First-principles data

## Zr2Zn2GaAl, (11-20) film, about 8 Å thick
DFT-PBEsol results
density of electronic states g(E) within roughly 0.2 eV on either side of the Fermi level: 0.630 states/eV per atom